Simulation summary

GeV4Se8 (Imm2); HSE06; calculated energy band gap: 0.1 eV
HfCoB₄ (Pbam); r2SCAN; volume-specific absorption cross-section σ_abs/V of a small sphere in H₂O (400–700 nm): 15 μm²/μm³; volume-specific absorption cross-section σ_abs/V of a small sphere in H₂O (700–1350 nm): 6.0 μm²/μm³
CaAl₂(NH₂)₈ (Pc); r2SCAN+rVV10 shifted to the HSE06 gap; refractive index for 589 nm light polarised parallel to the b-axis: 1.61; n (λ = 589 nm, E at 35° to a): 1.63; refractive index at 36° from [001] at a wavelength of 589 nm: 1.64
SmNiSi3 (Cmmm); r2SCAN; Ni–Si nearest-neighbor distance: 2.27 Å; Sm–Si nearest-neighbor distance: 3.00 Å